Within DFT-r2SCAN, 3C-SiC (F-43m) (remark: doubtful: it includes the strain energy of another functional's geometry) is found to have an energy relative to the P3m1 structure of -0.04 meV/atom.